DFT-HSE06 run on Ni2In-type GaPtMn finished: average DOS within approximately ±0.2 eV of the Fermi level = 0.266 states/eV per atom, degree of spin polarisation around EF = -10.06 %, maximum site-projected spin moment = 4.315 μ_B
DFT-r2SCAN run on L21 Rh2MnSb finished: average DOS within approximately ±0.2 eV of the Fermi level = 0.708 states/eV per atom, average band velocity magnitude at EF = 3.802 10⁵ m/s, degree of spin polarisation around EF = -35.49 %, maximum site-projected spin moment = 4.161 μ_B
r2SCAN+SOC run on WRu3 (space group P63/mmc), on the lattice of TaRu3 finished: average DOS within approximately ±0.2 eV of the Fermi level = 1.061 states/eV per atom
DFT (LDA) run on HfTiCN (space group P4mm) finished: average DOS within approximately ±0.2 eV of the Fermi level = 0.256 states/eV per atom